Calculated properties

We ran LDA on ordered Cd₀.₂Hg₀.₈Te (space group No. 44) (remark: doubtful: it includes the strain energy of another functional's geometry) and found that its formation enthalpy is -0.14 eV/atom.
When Al₇As₂Sb₅ (space group No. 160) (ε_[112̄0] = +2%, uniaxial) is calculated with PET-OMAD-S (machine-learned potential), the E_strain is 2.580 meV per atom and the uniaxial stress (+ tensile, − compressive) is 1.503 GPa.
We ran r2SCAN on chalcopyrite beryllium silicon nitride ((110)-plane biaxial strain: -1%) and found that its length of lattice vector a is 4.041 angstrom, its length of lattice vector c is 8.038 angstrom, its calculated density is 3.295 g cm⁻³, its average distance from each atom to its closest neighbor is 1.736 angstrom, its shortest center-to-vertex distance in the Si coordination polyhedron is 1.732 angstrom and its largest Si–ligand distance in the first coordination shell is 1.737 angstrom. Measurements on unstrained BeSiN2 (wurtzite, P63mc) find a density of 3.24 g/cm³ (calculated from lattice parameters, X-ray).
When platinum digermanide (space group No. 225) is calculated with MACE-MPA-0 (machine-learned potential), the isotropic shear modulus μ (Hill approximation) is 29.26 GPa, the E_VRH is 81.14 GPa, the C11 is 158.6 GPa, the C12 is 99.73 GPa, the C44 is 29.14 GPa and the Poisson's ratio (Voigt–Reuss–Hill average) is 0.387.
When Ga3AlSb2PN (space group Pm) is calculated with HSE06, the incompressibility is 76 GPa.
When Cu₅Ge (space group No. 155) is calculated with HSEsol, the density of states within about 0.2 eV of the Fermi energy is 0.216 states/eV per atom.
We ran HSE06 on WC-type molybdenum mononitride (remark: without LO-TO splitting) and found that its highest Γ-point phonon frequency is 523 cm^-1.
We ran PET-MAD-S 1.6 (machine-learned potential) on Pb₂CsFrF₆ (space group No. 225) ((111) plane strained biaxially by -2.4%, remaining dimensions unchanged) (remark: without LO-TO splitting) and found that its highest Γ-point phonon frequency is 483 cm^-1.
When CaBa₂Se₃ (space group No. 164) is calculated with PBEsol, the Debye temperature derived from elastic moduli is 237.1 K.
We ran PBE0 on RbCsAs₂F₈ (space group No. 5) and found that its calculated E_g (direct) is 7.003 eV.
We ran HISS on ZnPrLaCa (space group No. 139) and found that its calculated energy gap is 0.00 eV.
We ran r2SCAN on Al₂ZnAu₃ (space group No. 123) and found that its formation enthalpy is -0.26 eV/atom.